DFT results

InGaZnO4 in a low-density amorphous state at 4.75 g/cm³, In atom (bonded to 5 O; 3.66 Å from the defect) at interstitial H (charge -1; as a hydroxyl; nearest metals Zn at 2.4 Å, In at 2.7 Å, In at 2.8 Å, Zn at 2.9 Å and In at 2.9 Å) / DFT-r2SCAN (remark: not checked against measurements; a learned potential made the glass; metals trap two of the electrons, and in HSE06 such forms are almost never as stable as charge +1; includes a lasting rearrangement of the glass; without the cell's charged background, about 0.2 eV higher per unit of positive charge; with the core hole its sign may differ) / initial-state In 1s binding-energy shift (relative to its element's mean in the defect-free film) -0.19 eV / initial-state In 1s binding-energy shift (relative to the same atom without the defect) -0.45 eV
amorphous phase of In-Ga-Zn-O with 1:1:4 cation stoichiometry, In atom (with a share of the trapped electrons; neighbours O at 2.08, 2.13 and 2.14 Å; nearest metal In at 2.66 Å; 4.4 Å from the defect) at interstitial H (charge -1; as a hydroxyl; nearest metals Zn at 2.2 Å, Zn at 2.3 Å, In at 2.5 Å, Zn at 2.7 Å and Zn at 2.9 Å) / DFT-r2SCAN (remark: not checked against measurements; a learned potential made the glass; metals trap two of the electrons, and in HSE06 such forms are almost never as stable as charge +1; includes a lasting rearrangement of the glass; without the cell's charged background, about 0.2 eV higher per unit of positive charge; with the core hole its sign may differ) / initial-state In 1s binding-energy shift (relative to its element's mean in the defect-free film) 0.15 eV / initial-state In 1s binding-energy shift (relative to the same atom without the defect) 0.01 eV
amorphous phase of In-Ga-Zn-O with 2:3:1 cation stoichiometry, In atom (bonded to 6 O; 2.81 Å from the defect) at interstitial H (charge +1; as a hydroxyl; nearest metals Ga at 2.6 Å, In at 2.6 Å, Ga at 2.7 Å, In at 2.8 Å and In at 3.0 Å) / DFT-r2SCAN (remark: not checked against measurements; a learned potential made the glass; without the cell's charged background, about 0.2 eV higher per unit of positive charge; with the core hole its sign may differ) / initial-state In 1s binding-energy shift (relative to its element's mean in the defect-free film) 0.30 eV / initial-state In 1s binding-energy shift (relative to the same atom without the defect) 0.34 eV
amorphous phase of In-Ga-Zn-O with 2:1:1 cation stoichiometry, In atom (bonded to 5 O; 3.49 Å from the defect) at an O vacancy (charge +2; the missing O was bonded to 4 In; nearest metals In at 2.1 Å, In at 2.2 Å, In at 2.6 Å, In at 2.9 Å and In at 3.5 Å) / DFT-r2SCAN (remark: not checked against measurements; a learned potential made the glass; without the cell's charged background, about 0.2 eV higher per unit of positive charge; with the core hole its sign may differ) / initial-state In 1s binding-energy shift (relative to its element's mean in the defect-free film) 0.02 eV / initial-state In 1s binding-energy shift (relative to the same atom without the defect) 0.02 eV
amorphous In-Ga-Zn oxide (In:Ga:Zn = 4:1:1), In atom (bonded to 6 O; 2.83 Å from the defect) at an O vacancy holding two H (charge +2; as one H on metal and a hydroxyl; the missing O was bonded to 2 In, 1 Ga and 1 Zn; nearest metals In at 1.6 Å, Ga at 2.4 Å, In at 2.5 Å, Zn at 2.8 Å and In at 3.7 Å) / DFT-r2SCAN (remark: not checked against measurements; a learned potential made the glass; without the cell's charged background, about 0.2 eV higher per unit of positive charge; with the core hole its sign may differ) / initial-state In 1s binding-energy shift (relative to its element's mean in the defect-free film) 0.00 eV / initial-state In 1s binding-energy shift (relative to the same atom without the defect) -0.15 eV
amorphous In-Ga-Zn oxide (In:Ga:Zn = 10:1:1), In atom (bonded to 6 O; 3.91 Å from the defect) at an O vacancy holding one H (charge -1; as H on metal; the missing O was bonded to 4 In; nearest metals In at 1.7 Å, In at 1.9 Å, In at 2.2 Å, In at 3.1 Å and In at 3.7 Å) / DFT-r2SCAN (remark: not checked against measurements; a learned potential made the glass; it may ionize in a larger cell; metals trap two of the electrons, and in HSE06 such forms are almost never as stable as charge +1; without the cell's charged background, about 0.2 eV higher per unit of positive charge; with the core hole its sign may differ) / initial-state In 1s binding-energy shift (relative to its element's mean in the defect-free film) 0.04 eV / initial-state In 1s binding-energy shift (relative to the same atom without the defect) 0.01 eV
amorphous phase of In-Ga-Zn-O with 3:1:1 cation stoichiometry, In atom (bonded to 6 O; 2.65 Å from the defect) at interstitial H (charge +1; as a hydroxyl; nearest metals Zn at 2.5 Å, In at 2.7 Å, Zn at 2.7 Å, In at 2.8 Å and Zn at 2.8 Å) / DFT-r2SCAN (remark: not checked against measurements; a learned potential made the glass; without the cell's charged background, about 0.2 eV higher per unit of positive charge; with the core hole its sign may differ) / initial-state In 1s binding-energy shift (relative to its element's mean in the defect-free film) -0.62 eV / initial-state In 1s binding-energy shift (relative to the same atom without the defect) -0.11 eV
amorphous oxide of In and Zn in the atomic ratio 5:1, In atom (bonded to 5 O; to 6 O without the defect; 2.59 Å from the defect) at an O vacancy (charge +2; the missing O was bonded to 4 In and 1 Zn; nearest metals Zn at 2.2 Å, In at 2.5 Å, In at 2.6 Å, In at 2.7 Å and In at 2.8 Å) / DFT-r2SCAN (remark: not checked against measurements; a learned potential made the glass; without the cell's charged background, about 0.2 eV higher per unit of positive charge; with the core hole its sign may differ) / initial-state In 1s binding-energy shift (relative to its element's mean in the defect-free film) 0.19 eV / initial-state In 1s binding-energy shift (relative to the same atom without the defect) 0.36 eV
amorphous phase of In-Ga-Zn-O with 5:1:6 cation stoichiometry, In atom (bonded to 6 O; to 5 O without the defect; 3.78 Å from the defect) at an O vacancy holding one H (charge -1; as H on metal; the missing O was bonded to 3 In; nearest metals In at 1.9 Å, In at 2.2 Å, In at 2.4 Å, In at 2.5 Å and Ga at 3.6 Å) / DFT-r2SCAN (remark: not checked against measurements; a learned potential made the glass; it may ionize in a larger cell; metals trap two of the electrons, and in HSE06 such forms are almost never as stable as charge +1; includes a lasting rearrangement of the glass; without the cell's charged background, about 0.2 eV higher per unit of positive charge; with the core hole its sign may differ) / initial-state In 1s binding-energy shift (relative to its element's mean in the defect-free film) -0.50 eV / initial-state In 1s binding-energy shift (relative to the same atom without the defect) -0.60 eV
amorphous oxide of In and Ga in the atomic ratio 3:1, In atom (bonded to 5 O; 3.92 Å from the defect) at an O vacancy holding one H (charge +1; as H on metal; the missing O was bonded to 3 In and 1 Ga; nearest metals Ga at 1.7 Å, In at 2.2 Å, In at 2.5 Å, Ga at 3.3 Å and In at 3.4 Å) / DFT-r2SCAN (remark: not checked against measurements; a learned potential made the glass; without the cell's charged background, about 0.2 eV higher per unit of positive charge; with the core hole its sign may differ) / initial-state In 1s binding-energy shift (relative to its element's mean in the defect-free film) 0.33 eV / initial-state In 1s binding-energy shift (relative to the same atom without the defect) 0.16 eV
amorphous In-Zn oxide (In:Zn = 2:1), In atom (bonded to 5 O; 3.86 Å from the defect) at interstitial H (charge +1; as a hydroxyl; nearest metals In at 2.6 Å, Zn at 2.6 Å, In at 2.7 Å, In at 3.1 Å and In at 3.2 Å) / DFT-r2SCAN (remark: not checked against measurements; a learned potential made the glass; includes a lasting rearrangement of the glass; without the cell's charged background, about 0.2 eV higher per unit of positive charge; with the core hole its sign may differ) / initial-state In 1s binding-energy shift (relative to its element's mean in the defect-free film) 0.41 eV / initial-state In 1s binding-energy shift (relative to the same atom without the defect) 0.17 eV
amorphous In-Ga-Zn oxide (In:Ga:Zn = 4:2:3), In atom (with a share of the trapped electrons; neighbours O at 2.11, 2.18, 2.35, 2.42 and 2.43 Å; nearest metal Ga at 2.90 Å; 1.76 Å from the defect) at an O vacancy (charge 0; the missing O was bonded to 2 In and 1 Ga; nearest metals Ga at 1.6 Å, In at 1.8 Å, In at 1.9 Å, In at 3.1 Å and Ga at 3.3 Å) / DFT-r2SCAN (remark: not checked against measurements; a learned potential made the glass; with the core hole its sign may differ) / initial-state In 1s binding-energy shift (relative to its element's mean in the defect-free film) 0.47 eV / initial-state In 1s binding-energy shift (relative to the same atom without the defect) 0.41 eV
a-In2O3, In atom (bonded to 5 O; to 6 O without the defect; 2.59 Å from the defect) at an O vacancy (charge +2; the missing O was bonded to 4 In; nearest metals In at 2.5 Å, In at 2.6 Å, In at 2.6 Å, In at 2.8 Å and In at 3.3 Å) / DFT-r2SCAN (remark: not checked against measurements; a learned potential made the glass; without the cell's charged background, about 0.2 eV higher per unit of positive charge; with the core hole its sign may differ) / initial-state In 1s binding-energy shift (relative to its element's mean in the defect-free film) -0.11 eV / initial-state In 1s binding-energy shift (relative to the same atom without the defect) 0.08 eV
amorphous oxide of In and Zn in the atomic ratio 1:2, In atom (bonded to 5 O; to 6 O without the defect; 2.62 Å from the defect) at an O vacancy holding two H (charge 0; as two H on metals; the missing O was bonded to 4 In; nearest metals In at 2.3 Å, In at 2.6 Å, In at 2.6 Å, In at 2.8 Å and Zn at 3.0 Å) / DFT-r2SCAN (remark: not checked against measurements; a learned potential made the glass; with the core hole its sign may differ) / initial-state In 1s binding-energy shift (relative to its element's mean in the defect-free film) -0.26 eV / initial-state In 1s binding-energy shift (relative to the same atom without the defect) 0.04 eV